Calculated properties

- CsRu2As2 (space group I4/mmm), (101) surface, 15.5 Å film: WC density of states within about 0.2 eV of the Fermi energy 0.727 states/eV per atom
- CaZn₂GaSi (space group I-4m2, tetragonal): DFT-LDA density of states within about 0.2 eV of the Fermi energy 0.237 states/eV per atom
- Mg₃La₄Ge (space group P4/mmm, tetragonal), (110) surface plane, film 5.6 angstroms in thickness: HSE12s density of states within about 0.2 eV of the Fermi energy 0.942 states/eV per atom
- Mg₄Pt₂GaGe (space group P-6m2, hexagonal), (11-20) surface plane, film 10.9 angstroms in thickness: r²SCAN (remark: doubtful) density of states within about 0.2 eV of the Fermi energy 0.364 states/eV per atom